First-principles data

O$_{2}$* → 2 O* on Ir(111) with 1.9 nm⁻² of preadsorbed hexafluoroacetylacetonate, 1.61 nm² cell, hfac: hexafluoroacetylacetonate | r²SCAN+rVV10//rev-vdW-DF2 (remark: the same calculation in rev-vdW-DF2 missed its lab check on clean surfaces' barriers; the clean surface's cell may differ in width) | energy of the transition state less that on the clean surface, both relative to the gas: 0.04 eV
monoclinic HfO$_{2}$ [P2$_{1}$/c, no. 14], (Sc$_{Hf}$–Y$_{Hf}$) defect complex, charge -1, spin 1/2, about C1 symmetry, nucleus: O with 2 Hf at 2.03 to 2.12 Å and 1 Sc at 2.06 Å, 2.8 Å from the atom with the most spin | r²SCAN on HSE06 geometries (remark: this charge is never the stable one) | quadrupole coupling eQVzz/h of ¹⁷O: -1.20 MHz | net spin on the atom (in its Voronoi cell): 0.068 electrons